Calculated properties

a 3-atom Ir cluster on β-Si3N4(10-10) with 4.5 NH2 and 4.5 NH per nm², lowest flat-lying form
functional: r2SCAN+rVV10
remark: may include a change of the surface itself
shortest Ir-Ir internuclear distance in the cluster: 2.32 Å
distance to the nearest surface N atom: 2.10 Å
total Bader charge of the cluster: -0.44 e
Hirshfeld-partitioned net spin moment on the supported cluster: 3.0 μB
cluster/support interaction energy with the isolated cluster kept at its adsorbed geometry (positive for attraction): 4.64 eV